First-principles data

When Be diffusing interstitially in RhSi (Pnma) (axes b < a < c) is calculated with RPBE on r2SCAN geometries (remark: not checked against measurements), the migration barrier (within the (100) plane) is 1.57 eV, the migration barrier (in all three dimensions) is 1.73 eV and the solution energy at the highest saddle (against bulk Be) is 1.82 eV.